- Nd2NiIrC4(100) (space group Pmm2): RPBE DFT-RPBE adsorption energy E_ads of O -2.09 eV
- 1.1-µm-thick InP layer doped at 1 × 10¹⁵ cm⁻³: PBE bands matched to HSE06, with golden-rule ionisation and PBE phonon scattering in an energy-diffusion equation E-field for a hole avalanche coefficient β_p of 10⁴ cm⁻¹ 0.392 MV/cm
- niobium-doped WS2 with a dopant concentration of 10^17.5 cm⁻³, grown at 1025 °C and anion share 0.7: r2SCAN (remark: in holes, at the solubility limit) log10 of the maximum achievable doping in cm⁻³ 20.76
- Cu2Be (space group I4/mmm): PBEsol net magnetization 0.00 μB per atom
- Nb3Os (space group Fm-3m): r2SCAN net magnetization 0.00 μB per atom
- Lu5Ni2Sn (space group I4/mcm): r2SCAN net magnetization 0.00 μB per atom
- LiNiIn2 (space group Fm-3m): r2SCAN+rVV10 density ρ 7.75 g/cm3, energy relative to the most stable decomposition products 15 meV/atom, cohesive energy per atom 3.23 eV atom⁻¹, density of states at the Fermi level 0.24 per eV per atom
- LaI2 (space group C2/m): r2SCAN+rVV10 maximum atomic magnetic moment μ_max 0.41 Bohr magnetons, saturation magnetic polarisation J_s 0.00 T, FM stabilisation energy against the most favourable competing order -3 meV per magnetic atom